DFT results

LDA gives the (1 0 0) surface of tetragonal CuCoTi6 in I4/mmm (10.5 Å film) (remark: doubtful: it includes the strain energy of another functional's geometry) a surface formation energy of 2.20 J m⁻².
GGA-PBEsol predicts that the (1 0 1) surface of tetragonal Co4LaCaAs4 in P4/mmm (11.1 Å film) has a surface formation energy of 1.21 J m⁻².
PET-OMat-S (machine-learned potential) predicts that the (11-20) surface of trigonal Al2VHf3C2 in P3m1 (6.3 Å film) has a surface formation energy of 2.06 J m⁻².
HSE gives the (001) surface of TaVSi in Pnma (3.9 Å film) (remark: doubtful: it includes the strain energy of another functional's geometry) a surface formation energy of 3.11 J m⁻².
SG4 predicts that the (1 0 0) surface of tetragonal NiCuLaGe2 in I-4m2 (6.3 Å film) (remark: doubtful: it includes the strain energy of another functional's geometry) has a surface formation energy of 1.58 J m⁻².
HSE predicts that the (0 1 0) surface of monoclinic IrAsTe in P21/c (12.3 Å film) (remark: doubtful: it includes the strain energy of another functional's geometry) has a surface formation energy of 1.36 J m⁻².
r2SCAN+rVV10 predicts that the (0 1 0) surface of orthorhombic Sc3As2S in Immm (10.7 Å film) has a surface formation energy of 0.85 J m⁻².
SCAN+rVV10 gives the (1 0 0) surface of tetragonal Ag2LaSi2 in I4/mmm (4.3 Å film) (remark: doubtful: it includes the strain energy of another functional's geometry) a surface formation energy of 1.45 J m⁻².
LDA gives the (001) surface of InGa2AlO6 in C2/c (10.4 Å film) (remark: doubtful: it includes the strain energy of another functional's geometry) a surface formation energy of 1.59 J m⁻².
HSE predicts that the (1 1 0) surface of cubic AuSn in Pm-3m (12.3 Å film) (remark: doubtful: it includes the strain energy of another functional's geometry) has a surface formation energy of 0.36 J m⁻².
GGA-PBEsol predicts that the (10-10) surface of hexagonal Zn6Pd3La2 in P-62m (19.8 Å film) has a surface formation energy of 1.17 J m⁻².
mBEEF predicts that the (0 1 0) surface of monoclinic HfIn2SiO7 in Cm (13.2 Å film) (remark: doubtful: it includes the strain energy of another functional's geometry) has a surface formation energy of 1.07 J m⁻².
MACE-MPA-0 (machine-learned potential) gives the (1 0 0) surface of orthorhombic GaAuNi2 in Pmma (8.9 Å film) a surface formation energy of 1.47 J m⁻².
r²SCAN gives the (11-20) surface of rhombohedral Sc2PBi in R3m (3.7 Å film) a surface formation energy of 0.84 J m⁻².
PET-OMAD-S (machine-learned potential) predicts that the (1 1 0) surface of tetragonal ordered Zr0.8Ti0.2Zn in P4/mmm (6.9 Å film) has a surface formation energy of 1.81 J m⁻².
r²SCAN predicts that the (0 1 0) surface of orthorhombic ordered Zr0.4Ti0.6C in Immm (8.9 Å film) has a surface formation energy of 1.63 J m⁻².